{"formula": "bare CoSi2(111), ending in a Si-Co-Si trilayer", "case": "surface Co atom (bonded to 6 Si, and to Cl of the adsorbate; 0.6 Å below the adsorbate-free surface's top heavy atom) beside reacted PCl3 (split into P (on Co and Si), 2 × Cl (on Si) and Cl (on Co and Si)), coverage 0.91 per nm²", "xc": "r2SCAN+rVV10", "remark": "other products may be lower", "shortest Co–Si bond [Å]": 2.27, "longest Co–Si bond length [Å]": 2.38, "d(Co–Cl_ads) [Å]": 2.41}